| compound | space group | theory | result |
|---|---|---|---|
| Ba6V2W2O17 | R3m | r²SCAN | energy of formation -3.0 eV/atom |
| BiIrF₆ (bismuth iridium fluoride) | R-3m, rhombohedral | r²SCAN | net moment 0.0 μB/atom |
| Li₄UO₅ (lithium uranium oxide) | I4/m, tetragonal | HSE | calculated least direct gap 4.11 eV |
| PbSb₂O₆ | P-31m, trigonal | r²SCAN+rVV10 | energy of formation -1.6 eV/atom |
| Mg-Pd compound Mg₃Pd | Cmcm, orthorhombic | r²SCAN | net moment 0.0 μB/atom |
| Li₃Mg₄Al₃O₁₀ (lithium magnesium aluminum oxide) | C2/m, monoclinic | r²SCAN | energy of formation -3.0 eV/atom |
| KMn₂Zn₂As₃ (potassium manganese zinc arsenide) | P-4m2, tetragonal | r²SCAN | calculated least direct gap 1.05 eV |
| LiPbLuO₄ (lithium lead lutetium oxide) | Cc, monoclinic | r²SCAN | shear modulus 56 GPa; Young's modulus 142 GPa |